First-principles data

crystal, symmetry, functional, result
LiThSb, P4/nmm, DFT (PBEsol), resistivity at 300 K of a square wire 8 nm wide 74.6 μΩ cm
Sr2Pb2BrCl7, Pm, HSE06 hybrid DFT, calculated least direct gap 4.77 eV
thortveitite-type Sc2Ge2O7, C2/m, r2SCAN meta-GGA, "highest zone-centre line's slope with pressure 5.45 cm⁻¹ per GPa; highest zone-centre line's Grüneisen parameter 0.81; slope with pressure of the highest Raman-active line 5.63 cm⁻¹ per GPa; least Grüneisen parameter of a zone-centre line above 50 cm⁻¹ -1.74; bulk modulus under hydrostatic pressure 152 GPa; highest vibration at Γ, without the longitudinal shift 1032 cm⁻¹"
AgBiSeS, Cmc21, "an optimally tuned hybrid (PBE-based, with a spin-orbit correction)", "calculated excess of the least direct gap over the band gap, by the optimally tuned hybrid 0.26 eV"
Ca3Hg2, P4/mbm, isotropic Eliashberg theory in r2SCAN, superconducting temperature by isotropic Eliashberg theory in r2SCAN 0.0 K
CuAlTe2, P-4m2, the Wannier-Mott model (on r2SCAN's masses and permittivity), radius of the exciton by the Wannier-Mott model 43.5 Å; binding energy of the exciton by the Wannier-Mott model 0.020 eV
MoSe2O7, P1, r2SCAN+rVV10, volume 14 Å³/atom
L21 LuAu2In, -, r2SCAN meta-GGA, formation energy -0.7 eV/atom